Calculated properties

Q: What does r2SCAN+rVV10 give for the band of the bend of SiH bonded to Ge and two Si (2 modes per cell) at the reacting site after the step Si2H6(g) → Si2H5* + H* (at the two atoms of one dimer (bare Si and bare Ge)) on Si (001) (2×1 phase, H-capped elsewhere) (supercell cross-section 2.4 nm²) (remark: the product may have lower forms)?
A: The ω_harm (lowest mode of the band) is 613 cm⁻¹ and the highest harmonic normal-mode frequency within the band is 624 cm⁻¹.

Q: What does r2SCAN+rVV10 give for the band of the bend of OH bonded to Si (mixed with the Si-O stretch of OH bonded to Si; motion of the slab's own bonds; 2 modes per cell) at the reacting site after the step O-Hf(C5H5)(NMe2)2* → O-HfH(C5H5)(NMe2)* + MeN=CH2 (earlier: HfCp(NMe2)3 binds at O-H and loses NMe2 as HNMe2) on hydroxylated α-cristobalite SiO2(101) (single silanols, 4.9 OH/nm²) (supercell cross-section 1.6 nm²) (remark: such values missed their lab check in r2SCAN+rVV10; the product may have lower forms)?
A: The ω_harm (lowest mode of the band) is 986 cm⁻¹, the highest harmonic normal-mode frequency within the band is 1000 cm⁻¹, the harmonic wavenumber for polarization perpendicular to the surface is 988 cm⁻¹ and the band position (harmonic, electric vector parallel to the surface) is 996 cm⁻¹.